Within PBEsol on rescaled r2SCAN geometries, a free-standing 1.76 nm thick (111) film of Rh (Fm-3m) (8 atomic layers, 300 K, current along [1-21]) (remark: not checked against measurements; the relaxation wasn't fully converged; functionals differ widely on its moments) is found to have a ballistic conductance per unit width at E − EF = -0.2 eV of 45.0 G₀/nm, a ballistic conductance per unit width at E − EF = -0.1 eV of 41.2 G₀/nm, a ballistic conductance per unit width at E − EF = +0.1 eV of 41.6 G₀/nm and a ballistic conductance per unit width at E − EF = +0.2 eV of 41.4 G₀/nm.

A freestanding 0.73-nm-thick (111)-oriented thin film of cubic molybdenum (Im-3m) (conduction along [10-1] at 300 K, 8 atomic planes thick) was studied in PBEsol + non-self-consistent spin-orbit coupling on rescaled r2SCAN geometries (remark: not checked against measurements), where its width-normalised Sharvin conductance GSh/W equals 6.96 G₀/nm, its Sharvin conductance per unit area equals 0.746 ×10¹⁵ S/m², its ballistic conductance per unit area relative to bulk equals 0.610 and its bulk-normalized conductivity (CRTA, same τ as bulk) equals 0.232.

Within PBEsol on rescaled r2SCAN geometries, a free-standing 1.16 nm thick (100) film of Ir (Fm-3m) (6 atomic layers, with 6.7 N atoms/nm² adsorbed in an ordered layer on the top face, 300 K, current along [011]) (remark: not checked against measurements) is found to have a width-normalised Sharvin conductance GSh/W of 19.4 G₀/nm, a Sharvin conductance per unit area of 1.31 ×10¹⁵ S/m², a ballistic conductance per unit area relative to bulk of 0.640, a bulk-normalized conductivity (CRTA, same τ as bulk) of 0.421 and a ballistic conductance ratio G/G_clean (same crystallographic direction) of 0.753.

A freestanding 0.71-nm-thick (100)-oriented thin film of cubic cobalt disilicide (Fm-3m) (5-atomic-layer slab, Si termination on both surfaces, ordered Cl overlayer adsorbed on the upper one at a coverage of 7.1 atoms/nm², 300 K, current ∥ [001]) was studied in DFT-r2SCAN (remark: not checked against measurements), where its ballistic conductance per unit width at E − EF = -0.2 eV equals 7.59 G₀/nm, its ballistic conductance per unit width at E − EF = -0.1 eV equals 7.06 G₀/nm, its ballistic conductance per unit width at E − EF = +0.1 eV equals 6.85 G₀/nm and its ballistic conductance per unit width at E − EF = +0.2 eV equals 6.94 G₀/nm.